r2SCAN+rVV10 with HSE06 band edges gives an Ag(110) contact on AgGaSe<sub>2</sub>(101) (remark: this method failed a lab check: a barrier's change between two metals on one substrate) a φ<sub>Bn</sub> of 0.528 eV and a φ<sub>Bp</sub> of 0.861 eV. Experimentally, Ag on AgGaSe2 has a Schottky barrier for holes of 1.04 eV (ideality factor 2.2, C/V).
r2SCAN+rVV10 with HSE06 band edges gives a NbPd<sub>3</sub>(001) contact on Al<sub>5</sub>C<sub>3</sub>N(0001) (remark: this method failed a lab check: a barrier's change between two metals on one substrate) a φ<sub>Bn</sub> of 0.619 eV and a φ<sub>Bp</sub> of 1.68 eV.
r2SCAN+rVV10 with HSE06 band edges predicts that Ir(111) on top of rutile-structured SiO<sub>2</sub>(100) has a φ<sub>Bn</sub> of 3.27 eV.
r2SCAN+rVV10 with HSE06 band edges gives a Nb<sub>3</sub>Si<sub>2</sub>(110) contact on KMgF<sub>3</sub>(110) (remark: this method failed a lab check: a barrier's change between two metals on one substrate) a φ<sub>Bn</sub> of 2.59 eV and a φ<sub>Bp</sub> of 7.21 eV.
r2SCAN with HSE06 band edges predicts that AlP(001) with an Au overlayer (remark: this method failed a lab check: a barrier's change between two contacts on one III–V crystal; this method failed a lab check: a barrier's change between two nitrides or other such compounds on Si or Ge) has a φ<sub>Bn</sub> of 0.985 eV and a φ<sub>Bp</sub> of 1.27 eV.
r2SCAN+rVV10 with HSE06 band edges gives Au(001) on top of β-gallia-structured Al<sub>2</sub>O<sub>3</sub>(100) a φ<sub>Bn</sub> of 3.37 eV. Measurements on Au on Al2O3 (amorphous) find a Schottky barrier for electrons of 4.1 eV (ALD film on (100) Si, not crystallized, internal photoemission).
r2SCAN with HSE06 band edges predicts that CaSi on Ge(001) has a φ<sub>Bn</sub> of 0.480 eV and a φ<sub>Bp</sub> of 0.172 eV.
r2SCAN+rVV10 with HSE06 band edges predicts that P4/mmm CoPt(100) on P-3m1 SnSe2(0001) (remark: this method failed a lab check: a barrier's change between two metals on one substrate) has a φ<sub>Bn</sub> of 0.228 eV and a φ<sub>Bp</sub> of 1.04 eV.
r2SCAN+rVV10 with HSE06 band edges gives a Mo(100) contact on LaCuO<sub>2</sub>(01-12) (remark: this method failed a lab check: a barrier's change between two metals on one substrate) a φ<sub>Bn</sub> of 1.57 eV and a φ<sub>Bp</sub> of 2.24 eV.